Simulation summary

Crystal	Symmetry	System	Method	Remark	Result
monoclinic YCuAl$_{2}$	C2/m, no. 12	-	r²SCAN	-	lattice parameter a 9.432 Å; unit-cell parameter b 5.445 Å; c 8.939 Å
monoclinic Cu$_{2}$Ga$_{2}$TeS$_{3}$	C2, no. 5	-	HSE	-	median energy of optical transitions 5.943 eV
orthorhombic SrZrCu$_{10}$	Pmmm, no. 47	Ag substitutional on Cu (site 2 of 5), sublattice concentration 1/20	LDA	-	density of states N(E) averaged over approximately E$_{F}$ ± 0.4 eV 0.545 states/eV per atom
orthorhombic Sn$_{5}$Ge$_{2}$Si$_{3}$	Imm2, no. 44	neutral Sn-on-Ge antisite defect (site 2 of 2), 30-site supercell	LDA	-	density of states N(E) averaged over approximately E$_{F}$ ± 0.4 eV 0.115 states/eV per atom
HfTi2NbN4	P4mm	-	HSE	-	density of states N(E) averaged over approximately E$_{F}$ ± 0.4 eV 0.324 states/eV per atom
orthorhombic TlCuZrSe$_{3}$	Cmcm, no. 63	(110) surface plane, 3.7 Å thin film	HSE	-	calculated direct band gap 0.918 eV
Y$_{2}$NiZn	-	(110)-oriented film, thickness ≈ 10 Å	HSE	-	E$_{vac}$ − E$_{F}$ 3.2 eV
trigonal Cs$_{2}$ScCoBr$_{6}$	P$\bar{3}$m1, no. 164	(10$\bar{1}$0) surface plane, 19.7 Å thin film	LDA	-	largest atomic spin magnetic moment 1.965 μ_B
trigonal InAl$_{2}$PSb$_{2}$	P3m1, no. 156	-	LDA	without LO-TO splitting	highest optical phonon frequency at Γ 346 1/cm
monoclinic zirconium triselenide (ZrSe$_{3}$)	P2$_{1}$/m, no. 11	B substitutional on Se (site 3 of 3), sublattice concentration 1/24	GFN1-xTB (tight binding)	-	density of states N(E) averaged over approximately E$_{F}$ ± 0.4 eV 0.279 states/eV per atom
tetragonal potassium manganese chloride (KMnCl$_{3}$)	P4/mbm, no. 127	-	PET-OMat-S (machine-learned potential)	not the ground state	bulk modulus B 32 GPa
tetragonal Mg$_{5}$ZnO$_{6}$	P$\bar{4}$m2, no. 115	N substitutional on O (site 1 of 3), sublattice concentration 1/12	GGA-PBEsol	-	total spin moment per cell 0.999 μ_B; largest atomic spin magnetic moment 0.448 μ_B